With DFT (PBEsol), we obtain for AuBi₃Co in P2₁/m ((001)-plane biaxial strain: -1%) a N(E) within ~0.2 eV of EF of 0.570 states/eV per atom, an E_strained − E_unstrained of 1.628 meV atom⁻¹ and a mean biaxial stress (tension positive) of -1.040 GPa.

With r2SCAN+rVV10, we obtain for Ag₂NbTa₃W₂ in Pmm2 (with the lattice vectors of Ta₃NbW₂Ru₂) a N(E) within ~0.2 eV of EF of 0.802 states/eV per atom.

With r2SCAN+D3(BJ), we obtain for MoNb₃Ta₂ in Amm2 a N(E) within ~0.2 eV of EF of 1.107 states/eV per atom.

With rMS-RPBEl, we obtain for CuHf₂W in P4/mmm a N(E) within ~0.2 eV of EF of 0.879 states/eV per atom and a Fermi velocity averaged over the Fermi surface of 4.072 10⁵ m/s.